DFT results

Compound; Symmetry; System; Functional; Remark; 300 K lattice thermal conductivity with phonon MFPs boundary-limited to 20 nm [W/(m·K)]; 300 K lattice thermal conductivity with phonon MFPs boundary-limited to 100 nm [W/(m·K)]; 300 K lattice thermal conductivity with phonon MFPs boundary-limited to 1000 nm [W/(m·K)]
bixbyite In2O3; Ia-3; Sc on In's site, C2-symmetric In site, charge +2, no free-carrier scattering, 1e20 defects/cm³; HSE06 (partly with r2SCAN force constants) + T-matrix and Boltzmann transport; "the same calculation in r2SCAN missed its lab check on dopants that give free carriers; the defect's scattering is probably a little low"; 3.39; 5.48; 9.11